Simulation summary

Within PW91, MoSeTe (#187) is found to have an electron effective mass of 0.71 m_e.

Within DFT (PBE), Ga5AlN6 (R3) (+0.8% uniaxial strain along [0001]) is found to have a hole mass (harmonic mean over directions) of 0.483 m_e, an energy relative to the unstrained cell of 0.732 meV/atom and a uniaxial stress, positive in tension of 2.646 GPa.

Within DFT (PBE), BaPtGe (P-6m2) (on the lattice of BaPtSb) (remark: doubtful) is found to have a mean Fermi velocity of 3.405 10⁵ m/s.

Mo6Al7 (R-3m) (+1.6% uniaxial strain along [11-20]) was studied in DFT (PBEsol), where its volume equals 14.8 Å³/atom.

AgLaSb2 (#129) was studied in r2SCAN meta-GGA (remark: doubtful), where its density of states within about 0.2 eV of the Fermi level equals 0.200 states/eV per atom.

Within DFT (PBE), In2O (indium suboxide) (#224) is found to have a formation energy of -0.31 eV/atom.

In3As2Sb (#8) was studied in PET-OMAD-S (machine-learned potential), where its energy relative to the Cm order with 50% unlike pairs equals 5.635 meV/atom.

Al2Ga3As5 (R3m) was studied in DFT (PBE), where its volume equals 23.7 Å³/atom.

Within r2SCAN meta-GGA, Zn5MgO6 (#156) (-2% uniaxial strain along [1-100]) is found to have a mean transverse strain of 0.744 %.

Within DFT (PBE), K2ClBr (#123) (at 3 GPa) (remark: without LO-TO splitting) is found to have a highest zone-center phonon of 176 cm-1.

zinc-blende SiGe (F-43m) (at 2 GPa) was studied in GW (G₀W₀@PBEsol), where its theoretical band gap equals 0.96 eV. As measured, Si0.5Ge0.5 (alloy, amorphous) has an optical gap of 1.43 eV (film, hydrogenated a-Si,Ge:H, about 50 at.% Ge, magnetron sputtered, Tauc plot).

Within PET-OMAD-S (machine-learned potential), AlSc5N6 (#157) is found to have a lowest optical phonon at the zone centre (negative if imaginary) of 141.9 cm⁻¹.